Computed values

Q: What does r2SCAN give for S incorporated on the Te sublattice in MgPd7Te2 (No. 69) (1 in every 6 substituted)?
A: The substitutional energy is 0.5 eV.

Task: estimate the LDA result for the (11-20) surface of ordered LiMg0.5Zn0.5N (No. 160) (thickness t = 8.7 Å).
Answer: IP 4.2 eV

Task: estimate the HSE06 result for Ga incorporated on the Zn sublattice in La2FeZnC (No. 123) (25% Ga substitution).
Answer: DOS within ~0.4 eV of E_F 0.533 states/eV per atom, spin polarization around the Fermi energy 8.81 %, total spin magnetic moment of the cell 8.576 μB and maximum local spin moment 2.791 μB

Task: estimate the r2SCAN result for a neutral vacant P site (site 1 of 3) in Y6P5As (No. 12) (36-atom supercell, elemental reference states).
Answer: E_f 3.6 eV